First-principles data

As measured, Mn3Sn (phase not stated) has an ordered moment of 3 μB (for Mn, approximate, non-collinear 120 degree order). r2SCAN+rVV10 gives Mn3Sn (No. 221) (remark: not the ground state) a DOS within ~0.2 eV of E_F of 1.059 states/eV per atom, a mean Fermi velocity ⟨v_F⟩ of 3.284 10⁵ m/s, a spin polarisation of the electronic states near the Fermi level of -61.70 % and a largest on-site spin moment of 3.790 μB.

optB88-vdW gives As2Bi3La6Sb (No. 12) (at 1.5 GPa) a DOS within ~0.4 eV of E_F of 0.216 states/eV per atom.

B1WC predicts that CaNOY (No. 123) has a calculated VBM–CBM gap of 1.68 eV.

optB86b-vdW+SOC gives Co2Sb2TaV (No. 115) a calculated VBM–CBM gap of 0.00 eV.

OFR2 predicts that IrNiP2Sr (No. 119) has a DOS within ~0.2 eV of E_F of 0.787 states/eV per atom.

HSE06 predicts that ordered In0.5Sc1.5NAs (No. 156) has an atomic volume of 20.5 A^3/atom.

WC predicts that Cd5MgS4Se2 (No. 8) has a ΔH_f of -0.76 eV per atom.

PBEsol gives Cd5MgS2Te4 (No. 156) (at 6 GPa) (remark: without LO-TO splitting) a highest Γ-point phonon frequency of 407 cm⁻¹.